Formula	Symmetry	Case	measured	Functional	Result
Na2BeGeAs2	P3m1	-	-	HSE06	energy at which optical absorption first reaches 10 per micrometre 2.285 eV; reflectivity at 589 nm 32.53 %; refractive index at 589 nm 3.637; optical constant k at λ = 589 nm 0.245; refractive index at 193 nm 1.764; optical constant k at λ = 193 nm 2.329
Pb2SnZnSe4	Pm	on the lattice of Pb2SnZnS4	-	r2SCANh	energy at which optical absorption first reaches 10 per micrometre 2.402 eV; reflectivity at 589 nm 32.75 %; refractive index at 589 nm 3.657; optical constant k at λ = 589 nm 0.248; refractive index at 193 nm 1.491; optical constant k at λ = 193 nm 2.225
Cd2Pb3S3Se2	R-3m, rhombohedral	same cell size and shape as Mg2Pb3S3Se2	-	HSE06	energy at which optical absorption first reaches 10 per micrometre 2.173 eV; reflectivity at 589 nm 41.05 %; refractive index at 589 nm 4.543; optical constant k at λ = 589 nm 0.315; refractive index at 193 nm 1.127; optical constant k at λ = 193 nm 1.840
BaZn2As2	P-3m1, trigonal	under biaxial strain of -1% in the (0001) plane	-	r2SCAN-L	energy at which optical absorption first reaches 10 per micrometre 1.612 eV; reflectivity at 589 nm 40.80 %; refractive index at 589 nm 3.970; optical constant k at λ = 589 nm 1.459; refractive index at 193 nm 1.058; optical constant k at λ = 193 nm 2.223
InNbP2O8	C2/m	-	-	HSE06	energy at which optical absorption first reaches 10 per micrometre 4.841 eV; reflectivity at 589 nm 8.234 %; refractive index at 589 nm 1.805; optical constant k at λ = 589 nm 0.000; refractive index at 193 nm 1.889; optical constant k at λ = 193 nm 1.144
AlBiSe	Pnma	-	-	GW (G0W0 from HSE06)	energy at which optical absorption first reaches 10 per micrometre 2.323 eV; reflectivity at 589 nm 32.95 %; refractive index at 193 nm 1.488; optical constant k at λ = 193 nm 2.252
ordered Sn0.75Ge0.25Te	P2/c, monoclinic	-	-	LDA	energy at which optical absorption first reaches 10 per micrometre 0.733 eV; reflectivity at 589 nm 73.09 %; refractive index at 589 nm 3.289; optical constant k at λ = 589 nm 5.522; refractive index at 193 nm 1.327; optical constant k at λ = 193 nm 1.887
6H-silicon carbide	-	shear strain of +1.5% between the [1-100] and [11-20] directions	unstrained SiC (α, 6H, P63mc): refractive index = 2.67	HSE06	energy at which optical absorption first reaches 10 per micrometre 5.683 eV; reflectivity at 589 nm 18.48 %; refractive index at 589 nm 2.508; optical constant k at λ = 589 nm 0.000; refractive index at 193 nm 3.634; optical constant k at λ = 193 nm 0.490
HfRuFeGe	F-43m	on the lattice of TiRuFeGe	-	PBEsol	energy at which optical absorption first reaches 10 per micrometre 0.833 eV; reflectivity at 589 nm 50.39 %; refractive index at 589 nm 4.624; optical constant k at λ = 589 nm 2.378; refractive index at 193 nm 1.973; optical constant k at λ = 193 nm 2.557
Na2GeSSe2	Cmc21, orthorhombic	-	-	r2SCAN	energy at which optical absorption first reaches 10 per micrometre 2.756 eV; reflectivity at 589 nm 16.54 %; refractive index at 589 nm 2.371; optical constant k at λ = 589 nm 0.000; refractive index at 193 nm 2.023; optical constant k at λ = 193 nm 1.374
NaScTe2	R-3m, rhombohedral	-	-	r2SCAN	energy at which optical absorption first reaches 10 per micrometre 1.774 eV; reflectivity at 589 nm 33.32 %; refractive index at 589 nm 3.518; optical constant k at λ = 589 nm 0.830; refractive index at 193 nm 2.374; optical constant k at λ = 193 nm 1.607
SO3 (sulphur trioxide)	P21/c, monoclinic	-	-	SCAN	energy at which optical absorption first reaches 10 per micrometre 7.080 eV; reflectivity at 589 nm 6.783 %; refractive index at 589 nm 1.704; optical constant k at λ = 589 nm 0.000; refractive index at 193 nm 2.044; optical constant k at λ = 193 nm 0.002
Al3BNP3	Cm, monoclinic	under biaxial strain of -1% in the (010) plane	-	PBEsol	energy at which optical absorption first reaches 10 per micrometre 2.367 eV; reflectivity at 589 nm 32.54 %; refractive index at 589 nm 3.621; optical constant k at λ = 589 nm 0.343; refractive index at 193 nm 1.798; optical constant k at λ = 193 nm 2.723
AgAlO2	Pna21	-	-	HSE06	energy at which optical absorption first reaches 10 per micrometre 5.005 eV; reflectivity at 589 nm 9.359 %; refractive index at 589 nm 1.881; optical constant k at λ = 589 nm 0.000; refractive index at 193 nm 2.103; optical constant k at λ = 193 nm 0.479
GeH4 (germanium tetrahydride)	C2/c, monoclinic	-	-	mTASK	energy at which optical absorption first reaches 10 per micrometre 4.954 eV; reflectivity at 589 nm 7.203 %; refractive index at 589 nm 1.734; optical constant k at λ = 589 nm 0.000; refractive index at 193 nm 1.789; optical constant k at λ = 193 nm 0.808
HfO3	Cmcm	+0.5% biaxial strain in the (010) plane	-	rev-vdW-DF2	energy at which optical absorption first reaches 10 per micrometre 5.585 eV; reflectivity at 589 nm 12.91 %; refractive index at 589 nm 2.122; optical constant k at λ = 589 nm 0.000; refractive index at 193 nm 2.954; optical constant k at λ = 193 nm 0.548